HSE06 on r2SCAN geometries run on an extra Mg atom in amorphous ZrO2, charge +2, Fermi level at mid-gap, mean over cells' lowest sites (remark: not checked against measurements; a learned potential made the glass) finished: solution energy relative to an isolated Mg atom = -5.74 eV
r2SCAN+rVV10 run on bare (111)-oriented bixbyite In2O3 surface, etch step *InF2 + HF(g) → *InF2-F + H (on 1 O), where F is shared with In and In (HF splitting its H-F bond; once the site has reacted with 2 HF), 1.78 nm² surface cell (remark: not checked against measurements) finished: adsorption energy E_ads before reaction (negative = exothermic) = -1.24 eV, ΔE_rxn from isolated reactants to product = -0.27 eV
HSE06 + one-dimensional multiphonon theory run on alpha-quartz silica, vacancy–magnesium complex (V_O–Mg_Si), total spin moment of 1 μB in the -1 charge state and 0 μB in the -2 charge state, with a metastable structure in the -2 charge state (remark: the repulsion is overstated; depends on where the coupling is taken; such values missed their lab check badly, and real capture can be far faster) finished: direct multiphonon-emission cross section for conduction-band electron capture at 300 K, q = -1 = 6.7e-19 cm², direct multiphonon-emission cross section for conduction-band electron capture at 150 K, q = -1 = 2.2e-20 cm², direct multiphonon-emission cross section for conduction-band electron capture at 450 K, q = -1 = 3.6e-18 cm², electron capture coefficient C_n at 300 K by direct multiphonon capture, initial charge state -1 = 1.1e-11 cm³/s, E_a of the electron capture cross section around 300 K, defect initially in charge state -1 = 0.12 eV
harmonic transition-state theory on r2SCAN+rVV10//rev-vdW-DF2 run on the reaction SiHCl3* → SiCl3* + H* on Si-terminated MnP-type RhSi(011) (axes b < a < c) precovered with 3.8 CH2CHCH2 per nm², 1.58 nm² cell (remark: the same calculation in rev-vdW-DF2 missed its lab check on clean surfaces' barriers; the layer has a lower arrangement that the search missed; the layer rearranges into a higher form than its reference, and a lower one may exist; may be too fast, as any rise to the separated fragments isn't counted; further bonds break past the saddle) finished: log10 of the forward rate constant in s⁻¹ at 200 °C = 6.5, log10 of the forward rate constant in s⁻¹ at 300 °C = 7.4, log10 of the forward rate constant in s⁻¹ at 400 °C = 8.0
r2SCAN+rVV10 run on perovskite-type SrTiO3 in which tantalum replaces 1 of the titanium atoms and nitrogen replaces 1 of the oxygen atoms in 8 formula units, lowest-energy configuration found, zero stress, space group P1, pseudocubic axes with a ≤ b ≤ c (remark: this method missed its lab check; the cell is polar, so this may be a frozen ferroelectric's response; omits the quantum motion that keeps real SrTiO3 non-polar) finished: soft-mode fraction of the ionic dielectric tensor component ε_ion,cc = 0.20
rev-vdW-DF2 on r2SCAN+rVV10 geometries run on silicon-rich hydrogenated amorphous silicon nitride (SiN:H) with 13% H (modelled as Si52N56H16), one Ar atom (remark: not checked against measurements; the glass is a bond-switching model) finished: overall permeation barrier along the optimal minimum-energy path (MEP) through the glass, referenced to the isolated gas species (5-cell median) = 5.31 eV, median percolation barrier for diffusion through 5 glass cells, each measured from its deepest site = 4.90 eV
rev-vdW-DF2 run on RuO3(OH) adsorbed on Al/Ru-terminated RuAl(110) finished: adsorbate net charge from Bader charge analysis = -3.61 e, work-function difference between the surface with and without the adsorbate, one adsorbate per 1.01 nm² = 0.10 eV, highest adsorbate normal-mode frequency (harmonic approximation) = 3575 cm⁻¹
HSE06 ΔSCF on r2SCAN+rVV10 geometries run on bare Ge(100), with buckled dimers (p(2×2)), C atom (bonded to 3 H and C) of intact adsorbed BuSH, coverage 0.78 per nm² (remark: its lab check passed, but had no case like this) finished: BE(C 1s) relative to E_vac of the surface prior to adsorption (single-line experimental calibration) = 289.62 eV
rev-vdW-DF2 run on clean (0001) surface of cobalt, band of the bend of CH bonded to two C and Co (mixed with the bend of CH bonded to two C; the highest in wavenumber of 3 such; 2 modes per cell) at the reacting site after the step aniline → NHPh* + H* (aniline dissociates at a bond to H), cell area 0.8 nm² (remark: such values missed their lab check in r2SCAN+rVV10; the product may have lower forms) finished: harmonic vibrational frequency (intensity-weighted average) = 1361 cm⁻¹
HSE06 run on interstitial O near the a-Al2O3/a-SiO2 interface, amorphous Al2O3 layer, 0.9 Å away from interface 2, bonded to 4 aluminum atom(s) when the charge is +2 and 4 when it is -2 (remark: one site in one model; the defect moves or rebonds away from this site; this method missed its lab check) finished: E_t − E_v (0/-2), a-Al2O3 = 1.42 eV, CTL (0/-2) depth below the a-Al2O3 CBM = 4.01 eV, E_t − E_v (0/-2), a-SiO2 = 1.91 eV, CTL (0/-2) depth below the a-SiO2 CBM = 5.56 eV
HSE06 run on interstitial O near the interface of HfO2/SiO2 on Si0.75Ge0.25(001) strained to Si, 6.6 Å into the Si0.75Ge0.25 from interface 4, the lower (001) face of Si0.75Ge0.25 against SiO2, bonded to 2 Si at charge 0 (remark: one site in one model; shallow levels aren't counted) finished: thermodynamically stable charge state for all Fermi levels in the Si0.75Ge0.25 gap = 0.00 e
PBEsol ΔSCF on r2SCAN+rVV10 geometries run on clean (110) surface of tantalum, Cl atom (in AlCl2; bonded to Al) of the adsorbed product of the step AlCl3 → AlCl2* + Cl*, coverage = 0.81/nm2 (remark: its lab check passed, but had no case like this; the product may have lower forms; a charge-transfer final state, so the main line may lie higher) finished: Cl 2p3/2 BE (vs. E_F, one-point calibration to experiment) = 198.77 eV